First-principles data

Co3Si, (100) film, about 8 Å thick, with Fe for the outermost Co by HSE06 (remark: doubtful: the cells may differ in a second way, such as a distortion that only some of them made, so their differences needn't come from the stated change) → net magnetization 1.66 μB per atom